| compound | case | method | remark | result |
|---|---|---|---|---|
| amorphous SiO2 with 4.1 Si-CH3 per nm² | C atom (in C4F5; bonded to F and 2 C) of reacted hexafluorobutadiene (split into C5H3F5 (with CH3 from the slab, with no bond to the surface) and F (on Si)), coverage 0.69 per nm² | r2SCAN ΔSCF on r2SCAN+rVV10 geometries | its lab check passed, but had no case like this; one small patch, and a learned potential made the glass; other products may be lower | C 1s BE (vs. E_vac of the adsorbate-free surface, one-point calibration to experiment) 293.70 eV |
| InGaZnO₄ in the amorphous state | O atom (bonded to 1 In, 1 Ga and 2 Zn; 3.90 Å from the defect) at interstitial H (charge -1; as a hydroxyl; nearest metals Ga at 2.6 Å, Zn at 2.6 Å, Zn at 2.8 Å, In at 2.9 Å and In at 3.1 Å) | LAK on r2SCAN geometries | such values missed their lab check; a learned potential made the glass; metals trap two of the electrons, and in HSE06 such forms are almost never as stable as charge +1 | C_Q(¹⁷O) 2.81 MHz |